Simulation summary

With DFT (PBE), we obtain for Cd$_{6}$SSe$_{5}$ (P3m1) ([0001], [11$\bar{2}$0] shear strain component = +1.12%) a mean nearest-neighbour distance of 2.653 Å, a shortest bond length from Se to its first coordination sphere of 2.673 Å and a maximum first-shell bond length around selenium of 2.692 Å.
Calculations on CoNiSi$_{4}$ (R$\bar{3}$m) (+3% biaxial strain parallel to (0001), zero out-of-plane strain) with DFT (PBEsol) yield a mean nearest-neighbour distance of 2.325 Å, a shortest bond length from Si to its first coordination sphere of 2.293 Å and a maximum first-shell bond length around silicon of 2.744 Å.
Calculations on Mo$_{2}$SSe$_{3}$ (Pmn2$_{1}$) (-2.4% biaxial strain parallel to (001), zero out-of-plane strain) with r²SCAN+D3(BJ) yield a mean nearest-neighbour distance of 2.446 Å, a shortest bond length from S to its first coordination sphere of 2.384 Å and a maximum first-shell bond length around sulfur of 2.389 Å.
With DFT (PBE), we obtain for LiFePO4 (Pnma) (+1.6% biaxial strain in the (100) plane, other dimensions held) (remark: not the ground state) a mean nearest-neighbour distance of 1.717 Å, a shortest bond length from Fe to its first coordination sphere of 2.086 Å and a maximum first-shell bond length around iron of 2.302 Å.